{"formula": "Cu7Zn", "sg": "P2/m", "case": "-3% uniaxial strain along [100]", "xc": "r2SCAN meta-GGA", "N(E) within ~0.2 eV of EF [states/eV per atom]": 0.306}
{"formula": "AlN6Sc3Y2", "sg": "#12", "xc": "PET-OMAD-S+D3(BJ) (machine-learned potential)", "B0 [GPa]": 197}